DFT results

Within r2SCAN+rVV10, cubic AgAl5S8 (#216) is found to have an energy of formation of -1.14 eV/atom.

Within the study of a defect (r2SCAN+rVV10, along one configuration coordinate), Be substituting for Al in orthorhombic AlPoAt (#62) is found to have a defect's Huang-Rhys factor of 10.9.

Cd4OTe3 (I-42m) was studied in r2SCAN+rVV10, where its net moment equals 0.00 μB/atom.

Within r²SCAN, tetragonal Mo3CrSi8 (#123) is found to have a bulk modulus of 216 GPa.